Calculations on F in an interstitial position (F$_{i}$) in 4H-carborundum (4H host, orientation-averaged, 1×10²⁰ defects per cm³ in charge state +1, scattering by free electrons and holes omitted) with HSE06 (partly with r2SCAN force constants) + T-matrix and Boltzmann transport (remark: the same calculation in r2SCAN missed its lab check on dopants that give free carriers; the defect's scattering is probably a little low; rough, as an atom is too loosely held to be harmonic) yield a lattice thermal conductivity (T = 300 K, boundary mean free path Λ$_b$ = 20 nm) of 27.9 W m⁻¹ K⁻¹, a lattice thermal conductivity (T = 300 K, boundary mean free path Λ$_b$ = 100 nm) of 66.7 W m⁻¹ K⁻¹ and a lattice thermal conductivity (T = 300 K, boundary mean free path Λ$_b$ = 1000 nm) of 137 W m⁻¹ K⁻¹.